Calculated properties

rev-vdW-DF2 gives HCOOH adsorbed on the Mo(321) surface precovered with 9.0 × 10^14 CO/cm² (1.11 nm² surface supercell) (remark: the surface itself rearranges; the layer has a lower arrangement that the search missed; the search may have missed a lower arrangement of the layer) a shortest bond from adsorbate O to surface Mo of 2.14 Å, a longest O-C bond length within the adsorbate of 1.28 Å, a C-H bond length within the adsorbate of 1.10 Å and a O-H bond length within the adsorbate of 1.05 Å.